* Sc₅Ti₁₀N₁₈ (C2/m): r²SCAN ΔHf -1.82 eV per atom
* KBaAuTe (P4/nmm): r²SCAN ΔHf -1.17 eV per atom
* NbSi (Cmcm), no spin: r²SCAN ΔHf -0.61 eV per atom
* Co6B (P4/nbm): r²SCAN ΔHf -0.05 eV per atom
* Nb₂V₅Cu₃ (P2/m): r²SCAN ΔHf 0.04 eV per atom
* NiTa₂O₆ (nickel tantalate) (P4₂/mnm): r²SCAN+U ΔHf -2.79 eV per atom
* ZrMnNi₂Ga₂ (P3̄m1): r²SCAN ΔHf -0.45 eV per atom
* BiGaTiS₅ (Pna2₁): r²SCAN+rVV10 ΔHf -0.90 eV per atom